| formula | system | method | remark | desorption energy of the etch product [eV] |
|---|---|---|---|---|
| six-coordinated surface site of ScF₃(100) | reaction Sc(OCH3)3* → Sc vacancy + Sc(OCH3)3(g) at a top Sc atom (originally bonded to 6 F), surface unit cell of 1.62 nm² | HSE06-D3(BJ)//r²SCAN+rVV10 | not checked against measurements; includes a rearrangement of the surface; the vacancy's form may be peculiar to r2SCAN+rVV10 | 5.20 |
| (100) HfF₄ | reaction Hf(tfac)2* + 2 F* → Hf vacancy + HfF2(tfac)2(g) (tfac = trifluoroacetylacetonate) at a top Hf atom (originally bonded to 6 F), surface unit cell of 1.52 nm² | ωB97M-V//r²SCAN+rVV10 | not checked against measurements; a state may be metastable | 4.30 |